crystal & functional & remark & reaction enthalpy change, ΔH$_{rxn}$ (298 K) [kJ/mol] \\
\hline
gas-phase reaction Y(NMe2)3 + H2O → Y(NMe2)2(OH) + HNMe2 & r2SCAN-D4//PBE0-D3(BJ) & not checked against measurements & -75.2 \\